Simulation summary

Cr2SiO5 (I41/amd), compare: mixture by PBEsol against the same mixture relaxed again => PBEsol energy relative to the mixture of competing phases 33 meV atom⁻¹
CdHfF6 (Fm-3m) by DFT-HSE06 => computed Eg^dir 8.44 eV, computed fundamental gap including spin–orbit effects 7.94 eV
Cs2 I1 Nd1 O6 (Fm-3m, No. 225) by r2SCAN+rVV10 => mean atomic volume 16.0 A^3/atom
γ-P3N5 (Imm2, No. 44) by r2SCAN+rVV10 => ρ 3.57 g/cc, cohesive energy 4.58 eV per atom; vs experiment: density = 3.65 g/cm³ (γ)